r2SCAN run on rhombohedral double perovskite Ba2BiTaO6, Ga_Ta defect, 1 in 4 finished: substitution energy = 6.7 eV
PBEsol+D3 run on sulfur (S) in C2/c finished: hole mass (harmonic mean over directions) = 0.370 m_e
AM05 run on Y3Ag3Ga8 in C2/m, La substituting for Y (17-fold site), 1 in 6 finished: density of states within about 0.4 eV of the Fermi level = 0.290 states/eV per atom
SCAN+rVV10 run on CaTi2In3Ga in Fmm2 finished: energy of formation = -0.4 eV per atom
r2SCAN run on MnRh3Ga2 in P-3m1 (remark: doubtful: it includes the strain energy of another functional's geometry) finished: energy of formation = -0.7 eV per atom
HSE12s run on Ge2 Ni3 Si1 Ti3(10-10) slab in P-62m, 5.3 Å film finished: work function = 3.6 eV
HSE06 run on RbAg3Se2 in C2/m finished: energy of formation = -0.5 eV per atom
LDA run on Al1 Ga1 Li2 Te4 in I-4 finished: mean electron mass = 0.46 electron masses
PBEsol run on Co1 Mn1 Ni6 in C2/m, v_Co^{×} defect, 32-atom cell finished: density of states within about 0.4 eV of the Fermi level = 1.358 states/eV per atom, spin polarisation near the Fermi level = -36.02 %, net spin moment of the cell = 32.27 μB, largest spin moment on one atom = 3.100 μB
PBEsol run on Al5 Ir1 Ni2 Rh2 in P4/mmm finished: density of states within about 0.2 eV of the Fermi level = 0.418 states/eV per atom, shear modulus (Hill average) = 86.45 GPa, Young's modulus (Hill average) = 227.1 GPa, elastic constant C11 = 291.4 GPa, elastic constant C12 = 145.1 GPa, elastic constant C13 = 177.4 GPa
r2SCAN run on Ta2GaC MAX phase, Mn_Ga defect, 1 in 8 finished: density of states within about 0.4 eV of the Fermi level = 0.352 states/eV per atom, spin polarisation near the Fermi level = -2.67 %, net spin moment of the cell = 3.408 μB, largest spin moment on one atom = 3.909 μB
HSE06 run on Al2 C4 Ta1 Ti5 in P-3m1, v_C^{×} defect (next to 6 Ti), 48-atom cell, from the pure elements (remark: doubtful: it includes the strain energy of another functional's geometry) finished: defect formation energy = 2.7 eV